Computed values

reaction Ni(iPr-amd)2(g) + Si2H6(g) → NiSi2(s) + 2 CH3CH(CH3)NCCH2(g) + 2 CH3CN(g) + C2H2(g) + 7 H2(g), iPr-amd: N,N'-diisopropylacetamidinate by rev-vdW-DF2 (remark: this method missed its lab check, putting depositions too far uphill) -> E_elec(products) − E_elec(reactants) 7.09 eV, free energy change of the reaction at 200 °C, 1 bar of each gas -1.15 eV, free energy change of the reaction at 300 °C, 1 bar of each gas -2.58 eV, free energy change of the reaction at 400 °C, 1 bar of each gas -4.01 eV
Al3Ti in I4/mmm, no. 139, random distribution of Al on the Ti sublattice, 6.2 point defects per 100 sites of the D0₂₂ lattice, corresponding to 25% of the titanium sites by r²SCAN on PBEsol geometries -> approximate relative contribution of titanium to the PDOS at E_F 78 %, approximate relative contribution of aluminum to the PDOS at E_F 22 %
gas-phase reaction C6H5NH2 + SiCl(OSiH3)3 → HCl + Si(OSiH3)3(NHC6H5), second reactant: a molecular model of a chloride; surface modeled: silica by ωB97M-V//ωB97X-D3(BJ) (remark: not checked against measurements) -> enthalpy of the singlet transition state for step 2 of 2 relative to the separated reactants at 298 K 2.3 kJ/mol
Ta(NH3)F5 adsorbed on N-terminated ε-TaN(10-11) by rev-vdW-DF2 (remark: some starts fell apart, so it may be short-lived) -> net Bader charge of the adsorbate -0.83 e, ΔΦ (after minus before adsorption) at one adsorbate per 1.12 nm² 0.17 eV, ω_max of the adsorbate (harmonic) 3461 cm-1
AlRh in Pm-3m, no. 221, Ni_Rh by r²SCAN + defect scattering theory (remark: not checked against measurements) -> dρ_0/dc (c → 0) 4.95 μΩ cm per at.%
TaN/Ga0.67Sc0.33N/TaN stack in short circuit ((0001)-oriented wurtzite film, Ta-terminated (111) electrodes), 8 cation planes thick, ordered alloy with zigzag chains of the rarer cation, rock-salt TaN strained to fit the film, single domain, at the interface that the polarization points toward by r²SCAN+rVV10 (remark: not checked against measurements; the electrode is strained by up to 6.5%; an interface reacted; the film reconstructed here) -> interplanar distance from the film's interfacial cation layer to the nearest electrode plane 2.70 angstrom, vertical buckling in the electrode's terminating layer at the interface 0.31 angstrom, net charge of the nearer electrode half by Bader partitioning, normalised to interface area 12.70 e/nm², average Bader charge of the film's outermost N atoms -1.68 e, z(outermost N) − z(outermost cations) in the film (z pointing outward) 1.69 angstrom
Sc in place of Al paired with O in place of N at the 180° domain wall on (10-10) in wurtzite AlN, the zigzag inversion boundary IDB*, charge +1, defect at (0.333, 0.667, 0) and (0.667, 0.333, 0) of the non-polar parent's cell, one defect per 93 Å² of wall by r²SCAN+rVV10 -> shortest O bond length in the preferred domain 1.90 angstrom, Bader atomic charge of O in the domain where it is most stable -1.72 e
the reaction CH3NHCH* → CH3NHC* + H* on Ru(10-11) by RPBE//rev-vdW-DF2 -> activation energy (E_a) relative to the adsorbed reactant state 0.36 eV
Pca2₁ Hf0.25Zr0.75O2, zero external stress, one special quasi-random Zr24Hf8O64 cell, domain-wall-free switching with interchange of the spacer and polar layers by PBEsol (remark: not checked against measurements) -> P_s along c (ΔP/2) 54.5 μC/cm2
(CH3)3CN(ads) layer on hex-MoSi2(10-11) (Si-term.), 1.78 nm² surface supercell by rev-vdW-DF2 -> WF at 0.6 per nm² 4.68 eV, average net Bader charge on each adsorbate at 0.6 nm^-2 -1.38 e, WF at 1.1 per nm² 4.35 eV, average net Bader charge on each adsorbate at 1.1 nm^-2 -1.39 e, WF at 1.7 per nm² 4.09 eV, average net Bader charge on each adsorbate at 1.7 nm^-2 -1.41 e
gas-phase protolytic ligand exchange between WCl6 and (CH3)2NNH2 forming W(CH3N(CH3)NH)Cl5 and HCl by transition-state theory with Eckart tunneling on PW6B95-D3(BJ)//ωB97X-D3(BJ) (remark: the same calculation in ωB97M-V missed its lab check on rates) -> log10 k at 100 °C (high-pressure limit, k in cm³ molecule⁻¹ s⁻¹) -24.4, log10 k at 200 °C (high-pressure limit, k in cm³ molecule⁻¹ s⁻¹) -22.6, log10 k at 300 °C (high-pressure limit, k in cm³ molecule⁻¹ s⁻¹) -21.3, log10 k at 400 °C (high-pressure limit, k in cm³ molecule⁻¹ s⁻¹) -20.4
the bcc Mo(110) / 7.5 Cl atoms per nm² / CsCl-type NiAl(110) junction, listed from the bottom up, matched at 9:6 surface cells, strained by up to 2.5%, each crystal's close-packed rows turned from the last one's by 16° by r2SCAN (remark: an idealized interface) -> Q_Bader/A of the Cl -5.0 e/nm²
Ru at the Σ11 (113)[1-10] symmetric tilt grain boundary of fcc Cu, 1 solute atom per 0.85 nm² by r2SCAN (remark: this method missed its lab check) -> lowest segregation energy, referenced to a substitutional site in bulk Cu (negative values favour segregation) 0.00 eV
AlN in P63mc, no. 186, (01-12)-oriented surface, wurtzite structure, 18.3 Å slab, relaxed in the 1×1 cell, a corrugated cut whose sides interlock by 0.61 Å, with N outermost on both sides, on one of the slab's two faces, for the N atom 1.22 Å below the outermost atom by r2SCAN (remark: may depend on the slab's thickness) -> out-of-plane displacement Δz from the bulk site (positive outward) -0.02 angstrom, lateral atomic relaxation from the bulk-truncated position 0.32 angstrom, net Bader charge -2.17 e, d_min(N-Al) 1.837 angstrom, atomic magnetic moment 0.18 μB
a-Ta2O5 with a surface OH coverage of 4.7 per nm², reaction C4H9S* + H2O → BuSH + OH* at a full inhibitor layer of butanethiol (bound by BuSH + OH* → C4H9S* + H2O; 3.1 per nm²), 1.27 nm² surface unit cell, gas-phase pressure of 10 Pa by transition-state theory on HSE06-D3(BJ)//r²SCAN+rVV10 (remark: r2SCAN+rVV10 missed its lab check on layers' densities and losses; one patch of a glass that a learned potential made; the slab has a lower form) -> k_B T² d ln k/dT for the reaction from the adsorbed state at 250 °C 0.57 eV, decadic logarithm of the rate coefficient in s⁻¹ for reaction out of the adsorbed state at 250 °C 7.5, log10(k_rev/s⁻¹) at 250 °C 8.5, E_a,des of the gaseous product at 250 °C (Arrhenius) 0.72 eV, log10 of the rate coefficient for desorption of the gaseous product in s⁻¹ at 250 °C 11.3, log10 γ (γ = reaction probability per collision) at 250 °C -2.5
beta-N4Si3, Fe_Si, defect conc. 1E20/cm3, q = -1, 5 unpaired e⁻, directional avg., excl. free-carrier scattering by r²SCAN + T-matrix and Boltzmann transport (remark: this method missed its lab check on dopants that give free carriers; leaves out scattering by the defect's spin or reorientation; this method makes the pure crystal's conductivity far too high) -> κ_L (300 K, defect mass perturbation only) 151 W m-1 K-1
layered hexagonal (held flat) GaN with Sc on 25% of the cation sites, stress-free, one quasi-random Ga36Sc12N48 cell by HSE06 on r²SCAN+rVV10 geometries (remark: not checked against measurements) -> ΔE_VBM with respect to the wurtzite phase (aligned at anion sites) 0.81 eV, conduction band minimum relative to that of the wurtzite phase, anion-aligned -0.03 eV
amorphous In-Ga-Zn-O (In:Ga:Zn = 2:1:1), O atom (bonded to 3 In; 2.78 Å from the defect) at an O vacancy (charge 0; the missing O was bonded to 3 In and 1 Zn; nearest metals Zn at 1.7 Å, In at 2.1 Å, In at 2.1 Å, In at 2.6 Å and In at 3.5 Å) by LAK on r²SCAN geometries (remark: such values missed their lab check; a learned potential made the glass) -> ¹⁷O quadrupole coupling constant (C_Q) 5.69 MHz
NW2 in I41/amd, no. 141, r²SCAN geometry by r²SCAN + Boltzmann transport with a constant mean free path (remark: not checked against measurements; the lattice has imaginary phonons at 295 K in one or more functionals) -> transverse ordinary magnetoresistance Δρ/ρ_0 (three-axis mean, B × mean free path = 100 T·nm) 1.1 %, transverse ordinary magnetoresistance Δρ/ρ_0 (three-axis mean, B × mean free path = 1000 T·nm) 38 %, longitudinal orbital MR ratio [ρ(B) − ρ(0)]/ρ(0) at Bℓ = 100 T nm, three-axis mean 0.51 %, longitudinal orbital MR ratio [ρ(B) − ρ(0)]/ρ(0) at Bℓ = 1000 T nm, three-axis mean 16 %
GaAs in F-43m, Mg on Ga's site at the Ga core of the perfect 60° dislocation, Burgers vector 1/2⟨110⟩, line along ⟨110⟩, glide plane (111), core structure: glide set, with a 5/7 ring and a single period, one defect per 16.0 Å of line by HSE06 on r²SCAN geometries (remark: not checked against measurements) -> most stable charge state at the dislocation core with the Fermi level at mid-gap -1 e, lowest-formation-energy charge state in the bulk crystal, E_F at midgap -1 e
surface step MoCl5* + B* → MoCl4* + BCl* on the (111) face of molybdenum by optB88-vdW//rev-vdW-DF2 (remark: this method puts whole depositions too far uphill) -> reaction energy for separately adsorbed reactants and products 0.03 eV
tetragonal (P42/nmc) HfO2 with Gd on 6.25% of the cation sites, Sc on 6.25% of the cation sites and compensating vacancies on 3.12% of the O sites, stress-free, one quasi-random Hf28Gd2Sc2O62 cell by r²SCAN+rVV10 (remark: not checked against measurements; the tetragonal cell is distorted, and is tetragonal only on average) -> ε_∞ (mean) 4.67
clean (110)-oriented RuAl surface, surface Al atom (bonded to 6 Ru and 3 Al, and to C and Ru of the adsorbate; level with the adsorbate-free surface's top heavy atom) beside intact adsorbed tricarbonyl(2,3-dimethylbutadiene)ruthenium, at a coverage of 1.00/nm² by r²SCAN+rVV10 (remark: at best metastable, as a reacted form is lower) -> shortest Al–Ru bond length 2.51 angstrom, distance from Al to its farthest bonded Ru neighbor 2.72 angstrom, Al-Al bond length (min) 2.92 angstrom, maximum Al–Al bond length 3.01 angstrom, distance from surface Al to the bonded C atom of the adsorbate 2.32 angstrom, distance from surface Al to the bonded Ru atom of the adsorbate 2.62 angstrom
SnO2 (P42/mnm) with a substitutional lead concentration of 1.1×10²¹ cm⁻³ (4.17% of the tin positions), periodically repeated neutral dopants, lattice constants fixed at the undoped r2SCAN values, no SOC by TASK on r²SCAN geometries (remark: not checked against measurements) -> folding-corrected conduction band slope dE/dk relative to the undoped band's, at the energy one electron per dopant would fill up to 0.90, conduction-band spectral weight after unfolding, at the energy one electron per impurity atom would reach 59 %, fraction of conduction-band weight on lead at the level one electron per dopant would fill to 26 %, pre-doping CB weight on the replaced atom at E_F for 1 e⁻ per dopant 2.3 %
Si–O bond-breaking reaction in the etching of SiO2 by aqueous OH⁻ with N(CH3)4⁺, modeled by the Si(OH)F2-OSiH3 cluster, 3 additional explicit water molecules, 1 M preassociated etchant, associative pathway by PBE0-D3(BJ)/SMD//B3LYP-D4 (remark: this method missed its lab check) -> effective activation Gibbs energy at 25 °C (maximum rise above the lowest preceding minimum, reactants included) 57.8 kJ/mol, decadic logarithm of the Eyring–Polanyi rate per bond in s⁻¹ at 25 °C with the pre-formed etchant complex at 1 mol dm⁻³ 2.7
bixbyite In2O3 in Ia-3, S on O's site, charge +3, spin 1/2, about C1 symmetry, nucleus: In with 4 O at 2.04 to 2.11 Å and 1 S at 2.51 Å, 2.51 Å from the atom with the most spin by r²SCAN on HSE06 geometries (remark: this charge is never the stable one) -> C_Q(¹¹⁵In) 467 MHz, N↑ − N↓ in the atom's Voronoi cell 0.019 electrons
IrH(CO)4 + SiH2Cl2 → IrCl(CO)4 + SiH3Cl (gas-phase ligand exchange) by CCSD(T)//ωB97X-D3(BJ) (remark: not checked against measurements) -> Δ_rH(298 K) 97.6 kJ/mol
the gas-phase dissociative electron attachment e⁻ + Pd(allyl)(NH2) → Pd(NH2)⁻ + allyl by CCSD(T)//ωB97X-D3(BJ) (remark: not checked against measurements) -> 0 K thermochemical limit for the reaction 1.66 eV
the reaction ScCp2Cl* + Al(N(CH3)2)2* → ScCp2* + Al(N(CH3)2)2Cl* on Al/Sc-terminated Al3Sc(111) by harmonic transition-state theory on RPBE//rev-vdW-DF2 -> common logarithm of the rate constant of the forward reaction in s⁻¹ per site, at 200 °C and unit coverages -0.5, common logarithm of the rate constant of the forward reaction in s⁻¹ per site, at 300 °C and unit coverages 1.6, common logarithm of the rate constant of the forward reaction in s⁻¹ per site, at 400 °C and unit coverages 3.1, lg(k_rev/s⁻¹) at 300 °C, site-normalised, unit coverages 9.0
gas-phase reaction Mo(NEtMe)6 → Mo(NHMe)(NEtMe)5 + C2H4 by PBE0-D3(BJ) (remark: not checked against measurements) -> ΔH_rxn at 298 K 77.8 kJ/mol, entropy of reaction, ΔS_rxn (T = 298 K, P = 1 bar) 181 J/(mol K)
amorphous SiO2 with 4.1 OH per nm², etch step (*O)2SiF(OH) + HF(g) + H2O(g) → (*O)SiF2(OH) + *OH + H2O(g) (HF breaking the Si-O back bond, with H2O as the proton's relay), at a site where one Si atom starts bonded to F at 1.59, O at 1.59, O at 1.61, O at 1.63 Å, 1.45 nm² cell by r²SCAN+rVV10 (remark: this method missed its lab check on barriers; one patch of a glass that a learned potential made; one site of one small amorphous model; the reference surface relaxed to a lower form; the surface is metastable, as it has a lower form) -> E_act relative to an intermediate state 0.45 eV, transition-state energy relative to the separated reactants -0.96 eV, reverse reaction barrier with an intermediate as the initial state 0.35 eV
amorphous In-Ga-Zn-O (In:Ga:Zn = 1:2:1), In atom (with a share of the trapped electrons; neighbours O at 2.15, 2.17 and 2.18 Å; H at 2.43 Å; nearest metal Ga at 2.68 Å; 1.63 Å from the defect) at an O vacancy holding one H (charge -1; as H on metal; the missing O was bonded to 1 In and 2 Ga; nearest metals In at 1.6 Å, Ga at 1.7 Å, Ga at 2.0 Å, Zn at 3.4 Å and In at 3.8 Å) by HSE06 ΔSCF on r²SCAN geometries (remark: not checked against measurements; a learned potential made the glass; metals trap two of the electrons, and in HSE06 such forms are almost never as stable as charge +1; without the cell's charged background, about 0.2 eV higher per unit of positive charge) -> In 3d core-level binding energy shift relative to the In average in the defect-free film -0.50 eV